Simulation summary

When In₂TiO₃ [Pnma, no. 62] is calculated with r2SCAN+U, the formation enthalpy is -2.07 eV/atom. We ran DFT (r2SCAN) on Cu₃Ag [C2/m, no. 12] and found that its interband ε2 at 3 eV is 6.1 and its interband ε2 at 5 eV is 5.4. We ran DFT (r2SCAN) on Cu5MgO8 [F-43m] and found that its dNN(Cu–O) is 1.93 Å and its dNN(Mg–O) is 1.95 Å. When LiCr2TaO6 [R3] is calculated with r2SCAN+U, the volume per atom is 10.2 Å³ per atom.